DFT results

## H atom in an interstitial position near the boundary between nitrided SiO₂ and 4H-SiC polar faces, depth 0.3 Å in a-SiO₂ from interface 2, C-face 4H-SiC(0001̄)/nitrided SiO₂, binds to 1 N in charge state +1 and to 1 C in charge state -1
HSE results
remark: one site in one model
net spin magnetic moment in charge state +1: 0.00 μ_B
d_min of the H atom (bond to N, q = +1): 1.025 Å
Q(H) from IAO analysis, charge state +1: 0.32 e

## Ge vacancy near the SiO₂/strained Si₀.₇₅Ge₀.₂₅(001) interface (in-plane lattice parameter of Si), d_int = 4.7 Å in Si₀.₇₅Ge₀.₂₅ (interface #2), 1NN shell: 1 Ge, 3 Si
HSE results
remark: one site in one model
net spin magnetic moment in charge state +2: 0.00 μ_B
closest Si···Ge approach across the vacancy at charge state +2: 3.30 Å

## a regular As-As bond with added S near the interface of Al2O3 on As-terminated In0.5Ga0.5As(001), 1.2 Å into the In0.5Ga0.5As from interface 1, the upper As-terminated (001) face of In0.5Ga0.5As against Al2O3
HSE results
remark: one site in one model
net spin magnetic moment in charge state -1: 1 μ_B
d_min of the S atom (bond to As, q = -1): 2.273 Å
Q(S) from IAO analysis, charge state -1: -0.34 e
largest Hirshfeld atomic magnetic moment, on As, in charge state -1: 0.30 μ_B

## oxygen interstitial near the heterointerface of an amorphous ZrO₂ film on amorphous Al₂O₃, 4.3 Å deep in a-ZrO₂ from interface 1, 1 O + 2 Zr bonded in charge state +2, 3 Zr bonded in charge state -2
HSE results
remark: one site in one model; the defect moves or rebonds away from this site; its depth differs with its charge
net spin magnetic moment in charge state +2: 0.00 μ_B
length of the shortest bond formed by the O atom, with O, in the +2 charge state: 1.426 Å
Q(O) from IAO analysis, charge state +2: -0.42 e

## one Se atom on free-standing graphene with a single C vacancy whose 3 rim atoms are replaced by N, at the transition state for passing through
HSE06-D3(BJ) on r2SCAN+rVV10 geometries results
remark: bonds of the sheet break open
net magnetic moment: 1 μ_B

## C on N's site beside a vacancy of N in free-standing monolayer h-BN
HSE results
remark: such sites, shapes and spins missed their lab check
μ_spin, net, at charge -1: 1 μ_B
nearest-neighbor C–B distance in charge state -1: 1.47 Å
C Bader charge, charge state -1: -2.57 e

## O-deficient site (V_O) with 2 H added, close to the a-HfO₂/a-SiO₂ interface, at a depth of 1.2 Å in amorphous HfO₂ from interface 1
HSE results
remark: one site in one model; the passivant doesn't stay bonded at the defect
net spin magnetic moment in charge state +4: 0.00 μ_B

## N dangling bond (backed by two Si) near the interface of Si3N4 on GaN(1-100), at a depth of 1.5 Å in amorphous Si₃N₄ from interface 1
HSE results
remark: one site in one model
net spin magnetic moment in charge state 0: 1 μ_B
d_min of the N atom (bond to Si, q = 0): 1.689 Å
Q(N) from IAO analysis, charge state 0: -0.84 e
largest Hirshfeld atomic magnetic moment, on N, in charge state 0: 0.59 μ_B

## an O vacancy with added 2 H near the interface of amorphous La2O3 on amorphous SiO2, 0.5 Å into the amorphous La2O3 from interface 1
HSE results
remark: one site in one model; the passivant doesn't stay bonded at the defect
net spin magnetic moment in charge state +3: 1 μ_B
largest Hirshfeld atomic magnetic moment, on Si, in charge state +3: 0.51 μ_B

## an O vacancy with added NH near the interface of Al2SiO5 on GaN(0001), 0.8 Å into the amorphous Al2SiO5 from interface 1, the Ga face, (0001), of GaN against Al2SiO5
HSE results
remark: one site in one model
net spin magnetic moment in charge state +1: 1 μ_B
largest Hirshfeld atomic magnetic moment, on N, in charge state +1: 0.78 μ_B

## V_Ga near the HfO₂/(0001)-oriented GaN interface, 1.6 Å into the GaN from interface 2 (N-face (0001̄) GaN against HfO₂), site bonded to 4 N
HSE results
remark: one site in one model
net spin magnetic moment in charge state +1: 0.00 μ_B
minimum nitrogen–nitrogen separation across the vacancy in the +1 charge state: 1.23 Å

## a Se vacancy with added F near the interface of amorphous Al2O3 on monolayer WSe2, 1.6 Å into the monolayer WSe2 from interface 1
HSE06+D3(BJ) results
remark: one site in one model
net spin magnetic moment in charge state -2: 1 μ_B
d_min of the F atom (bond to Al, q = -2): 1.653 Å
Q(F) from IAO analysis, charge state -2: -0.60 e
largest Hirshfeld atomic magnetic moment, on W, in charge state -2: 0.58 μ_B

## interstitial H near the HfO₂/Si(001) interface, 0.2 Å into the Si from interface 1, the upper (001) face of Si against HfO2, bonded to 1 O at charge +1, bonded to 2 Hf at charge -1
HSE results
remark: one site in one model; its rebonding leaves an atom further out short of a bond
net spin magnetic moment in charge state 0: 1 μ_B
d_min of the H atom (bond to Si, q = 0): 1.535 Å
Q(H) from IAO analysis, charge state 0: -0.13 e
largest Hirshfeld atomic magnetic moment, on Si, in charge state 0: 0.43 μ_B

## Si vacancy (V_Si) near the interface of a coherent Si₀.₅Ge₀.₅ film on Si(001), 4.8 Å deep on the Si side of interface 1, 4 Si bonds at the site
HSE results
remark: one site in one model
net spin magnetic moment in charge state +1: 1 μ_B
minimum silicon–silicon separation across the vacancy in the +1 charge state: 3.57 Å
largest Hirshfeld atomic magnetic moment, on Si, in charge state +1: 0.45 μ_B

## N vacancy near the interface of SiO₂ on polar Al₀.₂₅Ga₀.₇₅N surfaces, 3.9 Å into the Al0.25Ga0.75N from interface 1, the metal face, (0001), of Al0.25Ga0.75N against SiO2, at a site bonded to 2 Al + 2 Ga
HSE results
remark: one site in one model
net spin magnetic moment in charge state 0: 1 μ_B
closest Al···Ga approach across the vacancy at charge state 0: 2.89 Å
largest Hirshfeld atomic magnetic moment, on Ga, in charge state 0: 0.20 μ_B

## interstitial H near the interface of HfO2/SiO2 on Si(001), 1.3 Å into the amorphous HfO2 from interface 3, the second interface of SiO2 with HfO2, bonded to 1 O at charge +1, bonded to 2 Hf at charge -1
HSE results
remark: one site in one model
net spin magnetic moment in charge state -1: 0.00 μ_B
d_min of the H atom (bond to Hf, q = -1): 1.959 Å
Q(H) from IAO analysis, charge state -1: -0.29 e

## O vacancy with added 2 H near the interface of amorphous Al2O3 on ZnO(11-20), depth in ZnO = 0.5 Å, relative to interface 1
HSE results
remark: one site in one model; the passivant doesn't stay bonded at the defect
net spin magnetic moment in charge state +4: 0.00 μ_B

## an O vacancy near the interface of amorphous HfO2 on amorphous Al2O3, 4.1 Å into the amorphous HfO2 from interface 1, at a site bonded to 3 Hf
HSE results
remark: one site in one model
net spin magnetic moment in charge state -2: 0.00 μ_B
minimum hafnium–hafnium separation across the vacancy in the -2 charge state: 3.31 Å

## defect-free freestanding 1H-WS₂ monolayer with one H atom on it, in the landing configuration
HSE06-D3(BJ) on r2SCAN+rVV10 geometries results
net magnetic moment: 1 μ_B
calculated Eg at Γ (81-atom periodic sheet): 1.30 eV

## an O vacancy with added H near the interface of amorphous Al2O3 on amorphous SiO2, 1.7 Å into the amorphous SiO2 from interface 1
HSE results
remark: one site in one model
net spin magnetic moment in charge state +1: 0.00 μ_B
d_min of the H atom (bond to Si, q = +1): 1.453 Å
Q(H) from IAO analysis, charge state +1: -0.15 e

## iridium interstitial in amorphous hydrogenated silicon, 10 at.% hydrogen, charge state 0, averaged over cells
r²SCAN results
remark: a learned potential made the glass; a saddle is unconfirmed
total spin moment at the transition state (TS) of the hop: 1 μ_B
distance between Ir and the closest neighboring atom in the activated state of migration: 2.28 Å
network deformation energy of the glass in the activated state of the diffusion hop: 1.93 eV

## interstitial H near the HfO₂/Ge(001) interface, 0.2 Å into the amorphous HfO2 from interface 1, the upper (001) face of Ge against HfO2, bonded to 1 O at charge +1, bonded to 1 O at charge -1
HSE results
remark: one site in one model; the H stays a proton, with its electrons on the stack's own atoms
net spin magnetic moment in charge state 0: 1 μ_B
d_min of the H atom (bond to O, q = 0): 0.965 Å
Q(H) from IAO analysis, charge state 0: 0.39 e
largest Hirshfeld atomic magnetic moment, on Ge, in charge state 0: 0.21 μ_B

## H at an interstitial site near the interface between the MoS₂ monolayer and its amorphous SiO₂ overlayer, interface 2, 0.4 Å deep in monolayer MoS₂, binds 1 O when in charge state +1 and 1 S when in charge state -1
HSE06+D3(BJ) results
remark: one site in one model
net spin magnetic moment in charge state 0: 1 μ_B
d_min of the H atom (bond to S, q = 0): 1.376 Å
Q(H) from IAO analysis, charge state 0: 0.10 e
largest Hirshfeld atomic magnetic moment, on Mo, in charge state 0: 0.68 μ_B

## an O vacancy near the interface of Hf0.5Zr0.5O2/SiO2 on Si(001), 0.6 Å into the amorphous SiO2 from interface 2, the first interface of SiO2 with Hf0.5Zr0.5O2, at a site bonded to 2 Si
HSE results
remark: one site in one model
net spin magnetic moment in charge state +2: 0.00 μ_B
minimum silicon–silicon separation across the vacancy in the +2 charge state: 4.22 Å

## interstitial Ti in Si-rich a-SiN:H (13 at.% H), net charge 0, mean of per-cell minimum-energy sites
r²SCAN results
remark: the glass is a bond-switching model
total spin magnetic moment: 1 μ_B

## regular Si-Si bond with added H and OH near the interface of SiO2 on Si0.5Ge0.5(001) strained to Si, depth in Si₀.₅Ge₀.₅ = 1.6 Å, relative to interface 1
HSE results
remark: one site in one model; its rebonding leaves an atom further out short of a bond; its depth differs with its charge
net spin magnetic moment in charge state +1: 1 μ_B
largest Hirshfeld atomic magnetic moment, on Ge, in charge state +1: 0.52 μ_B

## interstitial H near the interface of SiO2 on relaxed Si0.25Ge0.75(001), 1.8 Å into Si₀.₂₅Ge₀.₇₅ from interface 2, bonded to 1 Ge + 1 Si at charge +1 and to 1 Si at charge -1
HSE results
remark: one site in one model
net spin magnetic moment in charge state 0: 1 μ_B
d_min of the H atom (bond to Si, q = 0): 1.493 Å
Q(H) from IAO analysis, charge state 0: -0.12 e
largest Hirshfeld atomic magnetic moment, on Ge, in charge state 0: 0.42 μ_B

## an O vacancy with added H and Cl near the interface of Si4O5N2 on Si(001), 0.3 Å into the amorphous Si4O5N2 from interface 1
HSE results
remark: one site in one model; its depth differs with its charge
net spin magnetic moment in charge state 0: 0.00 μ_B

## O at an interstitial site near the interface between the MoS₂ monolayer and its amorphous Al₂O₃ overlayer, 0.4 Å into the monolayer MoS2 from interface 1, bonded to 1 S at charge 0, bonded to 2 Al + 1 H at charge -2
HSE06+D3(BJ) results
remark: one site in one model; the defect moves or rebonds away from this site
net spin magnetic moment in charge state 0: 0.00 μ_B
d_min of the O atom (bond to S, q = 0): 1.466 Å
Q(O) from IAO analysis, charge state 0: -0.82 e

## interstitial O near the interface of Al2O3 on Si(001), 5.2 Å into the amorphous Al2O3 from interface 2, the lower (001) face of Si against Al2O3, bonded to 2 Al + 1 O at charge 0, bonded to 3 Al at charge -2
HSE results
remark: one site in one model; its depth differs with its charge
net spin magnetic moment in charge state -2: 0.00 μ_B
d_min of the O atom (bond to Al, q = -2): 1.777 Å
Q(O) from IAO analysis, charge state -2: -0.90 e

## N3-coordinated Si that takes the place of an Al dangling-bond atom near the interface of Si₃N₄ deposited on polar-face Al₀.₂₅Ga₀.₇₅N, 0.7 Å inside Al₀.₂₅Ga₀.₇₅N from interface 1, where its (0001) metal face meets Si₃N₄
HSE results
remark: one site in one model
net spin magnetic moment in charge state 0: 0.00 μ_B
d_min of the Si atom (bond to N, q = 0): 1.899 Å
Q(Si) from IAO analysis, charge state 0: 0.66 e

## substitutional Al on the S site in freestanding 1T-HfS₂ monolayer
HSE results
remark: a carrier spreads over the cell; such sites, shapes and spins missed their lab check
μ_spin, net, at charge 0: 1 μ_B
nearest-neighbor Al–S distance in charge state 0: 2.51 Å
Al atom height h relative to the outer atomic plane of the sheet at charge 0: 0.91 Å
Al Bader charge, charge state 0: 0.53 e